DFT results

Compound & Space group & Case & Method & Remark & Result & observed \\
\hline
SnHf$_{3}$O$_{8}$ & P2, No. 3 & - & r2SCAN meta-GGA & - & G 82 GPa; Young's modulus of elasticity 216 GPa & - \\
Zr$_{2}$Ba$_{3}$S$_{7}$ & I4/mmm, No. 139 & - & diffusion Monte Carlo on cohesion (with LDA's fixed nodes) & - & DMC cohesive energy 5.33 eV atom⁻¹ & - \\
(20$\bar{1}$) Ir$_{5}$Mn surface & P2/m, No. 10 & - & r2SCAN meta-GGA & - & surface energy γ 2.4 J/m^2 & - \\
C6H5N3 & P21/c & - & r2SCAN meta-GGA & - & volumetric mass density 1.25 g cm⁻³; formation energy ΔE$_{cp}$ relative to the most competing phases 175 meV per atom; cohesive energy per atom 5.12 eV atom⁻¹ & - \\
V$_{2}$ScO$_{4}$ & I4$_{1}$/amd, No. 141 & - & r2SCAN+U & - & calculated minimum direct band gap 0.38 eV & - \\
LiPN$_{2}$ & I$\bar{4}$2d, No. 122 & - & the RPA on formation and cohesion (on r2SCAN's orbitals) & - & ΔE$_{f}$^RPA -0.85 eV atom⁻¹; cohesive energy in the random-phase approximation 4.43 eV atom⁻¹ & - \\
zinc-blende HgTe & - & - & r2SCAN+rVV10 & - & volumetric mass density 7.84 g cm⁻³; formation energy ΔE$_{cp}$ relative to the most competing phases -157 meV per atom; cohesive energy per atom 1.78 eV atom⁻¹; N(E$_{F}$) 0.00 per eV per atom & density = 8120 kg/m³, or 8.12 g/cm³ (cubic), cohesive energy = 295 kJ/mol (heats of formation) \\
Th$_{3}$As$_{2}$N$_{2}$ & R$\bar{3}$m, No. 166 & - & r2SCAN meta-GGA & - & volumetric mass density 9.18 g cm⁻³; cohesive energy per atom 6.55 eV atom⁻¹ & - \\
ZnIrHf & Pnma, No. 62 & - & r2SCAN meta-GGA & - & G 39 GPa; Young's modulus of elasticity 110 GPa & - \\
Ti$_{3}$CO & C2/c, No. 15 & - & PBEsol+DMFT at 600 K with a fixed double counting, paramagnetic & - & DMFT spectral gap in the paramagnetic state 0.0 eV; correlation-induced mass enhancement calculated with DMFT 1.21; electronic specific heat coefficient γ per formula unit from dynamical mean-field theory 9.8 mJ/(mol K²); instantaneous on-site magnetic moment m$_{inst}$ (DMFT) 1.59 Bohr magnetons; DMFT local moment m$_{loc}$ on long timescales 0.14 Bohr magnetons & - \\
LiZnP & F-43m & - & HSE06 hybrid DFT & - & calculated minimum direct band gap 2.58 eV & - \\
orthorhombic perovskite FeTbO$_{3}$ & - & - & r2SCAN+U & 4f moments left out & net spin moment 0.0 μB per atom & - \\
VZnO$_{3}$ & C2/c, No. 15 & start: r²SCAN+U & DFT (r2SCAN+U) & - & r²SCAN+U bandgap before the G₀W₀ correction 0.39 eV & - \\
(10$\bar{1}$1) AlCeSi$_{2}$ surface & P$\bar{3}$m1, No. 164 & - & r2SCAN meta-GGA & - & work function Φ 3.7 eV & - \\
SiTe & Cmc2$_{1}$, No. 36 & - & r2SCAN+rVV10 & - & net spin moment 0.0 μB per atom & - \\
Bi$_{2}$In$_{2}$Sr & P6$_{3}$/mmc, No. 194 & nonmagnetic calculation & r2SCAN+rVV10 & - & V/N 36 Å³ per atom & - \\